First-principles data

trigonal ordered AlSe0.75S0.25 (space group P3m1); r²SCAN+D3(BJ); lowest zone-center optical phonon frequency (negative if imaginary) 20.94 cm-1
ScAlN2 (space group R-3m); DFT-PBEsol; lowest zone-center optical phonon frequency (negative if imaginary) 217.8 cm-1